Computed values

[r²SCAN] Mg substituted on the Co sublattice at the Si-terminated CoSi2(111) ‖ N-terminated WC-type TaN(0001) coincidence interface, substituting for Co 0.6 Å from the interface plane, one solute atom per 0.86 nm², matched at 7:12 surface cells, rotated by 10.9°, TaN strained by -2.2% and -2.2% (remark: not checked against measurements; an idealized interface, with no sites tried inside the TaN; may depend strongly on the coverage; a lower structure may exist; the clean interface may be only metastable): segregation energy from its most stable form, off the lattice sites beside an empty Co site, in bulk CoSi2 (negative if bound) = -3.02 eV